[r2SCAN] amorphous Ga-Zn mixed oxide with a molar Ga-to-Zn ratio of 1:5, Zn atom (bonded to 4 O; 3.65 Å from the defect) at interstitial H (charge -1; as H on metal; nearest metals Zn at 1.6 Å, Zn at 1.7 Å, Zn at 3.1 Å, Zn at 3.5 Å and Ga at 3.5 Å) (remark: not checked against measurements; a learned potential made the glass; usually not the lowest form at this charge; includes a lasting rearrangement of the glass; without the cell's charged background, about 0.2 eV higher per unit of positive charge; with the core hole its sign may differ): initial-state Zn 1s binding-energy shift (relative to its element's mean in the defect-free film) = -0.19 eV, initial-state Zn 1s binding-energy shift (relative to the same atom without the defect) = 0.02 eV